Simulation summary

Q: What does revPBE give for ordered Hf0.5Ti0.5O2 in I-4m2 ((001) plane strained biaxially by -0.8%)?
A: The theoretical E_gap is 2.3 eV.
In the lab, Hf0.5Ti0.5O2 (orthorhombic, Pbcn) shows an optical gap of 3.42 eV (film, as deposited, indirect allowed transition, XPS Hf:Ti 0.48:0.52, optical absorption).